Simulation summary

According to r2SCAN+rVV10, Sr3Sc2O6 (I4/mmm) (+2.25% shear strain between [100] and [001]) has a theoretical E_gap of 2.93 eV.

According to HSE12s, ZrMnZn3Hg (R3m) has a net magnetization of 0.47 μB/atom.